First-principles data

| crystal | system | theory | E_HOMO (slab, vs. vacuum, before reaction) [eV] | E_LUMO − E_vac of the slab before reaction [eV] | Δμz per cell at the TS relative to the surface before reaction (z along the outward normal) [e Å] |
|---|---|---|---|---|---|
| OH-terminated α-cristobalite SiO₂(101) with 4.9 OH nm⁻² as single silanols | reaction O-WF5* + HCOOH → O-WF4(O2CH)* + HF (co-reactant's ligand exchange; following O-H* + WF6 → O-WF5* + HF; the grafted W is bonded to one O of the surface), calculated in a cell of 1.63 square nanometers | r²SCAN+rVV10 | -8.51 | -5.16 | 0.17 |